When intact adsorbed tricarbonyl(2,3-dimethylbutadiene)ruthenium on Ru(0001) with a quarter monolayer of atomic oxygen adsorbed at hcp hollows in a (2×2) arrangement (adsorbed at an areal density of 0.99/nm²) is calculated with r2SCAN on r2SCAN+rVV10 geometries (remark: at best metastable, as a reacted form is lower), the work function (WF) of the surface with the adsorbed species is 4.20 eV.
When intact adsorbed NEt3 on bare Mo(110) (coverage 0.89 per nm²) is calculated with r2SCAN on r2SCAN+rVV10 geometries, the work function (WF) of the surface with the adsorbed species is 3.27 eV.